DFT results

When a V(La)[0] center in La2PtPd5 (Pbam, no. 55) (pure-element reservoirs, 32-atom supercell) is calculated with DFT (PBEsol), the formation energy is 5.51 eV.